At the DFT (r2SCAN) level, Sb substituting for Si at the coincidence interface of tetragonal MoSi2(110) with TiN(001) (substituting on the most open Si site, one solute atom per 1.06 nm², matched at 6:12 surface cells, rotated by 1.7°, TiN strained by 2.7% and -3.8%) (remark: not checked against measurements; an idealized interface, with no sites tried inside the TiN) shows a segregation energy relative to a substitutional site in bulk MoSi$_{2}$ (negative = favorable segregation) of -1.06 eV.

According to DFT (r2SCAN), As substitution for Si at the (103)[010] symmetric tilt GB in C11b-type MoSi$_{2}$ (solute coverage of one atom per 0.99 nm²) (remark: not checked against measurements) has a ΔE$_{seg}$ for the lowest-energy segregation site, bulk MoSi$_{2}$ substitutional reference (negative = attractive) of -0.06 eV.